MoCu5 (space group Cmmm), on the lattice of MoNi5 | PBEsol | mean nearest-neighbor separation 2.466 Å | ⟨d⟩ from the Cu site to its 12 NNs 2.503 Å
ordered Zr0.75Ti0.25O2 (space group I-42m), (001) plane strained biaxially by +1.6%, remaining dimensions unchanged | HSE06 | mean nearest-neighbor separation 1.991 Å | shortest bond length from Ti to its first coordination sphere 1.853 Å | longest Ti–neighbour distance in the first coordination sphere 1.853 Å
F6 Ni1 Ru1 (space group P312), [1-100] axis strained by -3%, remaining dimensions unchanged | r2SCAN | mean nearest-neighbor separation 1.934 Å | shortest bond length from Ru to its first coordination sphere 1.929 Å | longest Ru–neighbour distance in the first coordination sphere 1.930 Å
Cu2GaScO4 (space group P-3m1), on the lattice of Cu2GaAlO4 | PBEsol | mean nearest-neighbor separation 1.836 Å | ⟨d⟩ from the Sc site to its 6 NNs 2.013 Å
Cr3 Mn1 Se8 (space group R-3m), (0001) plane strained biaxially by -4.5%, remaining dimensions unchanged | rev-vdW-DF2 | mean nearest-neighbor separation 2.438 Å | shortest bond length from Se to its first coordination sphere 2.434 Å | longest Se–neighbour distance in the first coordination sphere 2.448 Å
Au1 F6 Rb1 (space group R-3) | HSE06 (remark: doubtful: two programs disagree under PBEsol) | mean nearest-neighbor separation 2.046 Å
CsPbInBr5Cl (space group P1), at 3 GPa | PBEsol | mean nearest-neighbor separation 2.713 Å
Bi1 Pd4 Sb1 Sn2 (space group I-4m2), in the Au4Sn2BiSb lattice | PBEsol | mean nearest-neighbor separation 2.767 Å | ⟨d⟩ from the Pd site to its 6 NNs 2.853 Å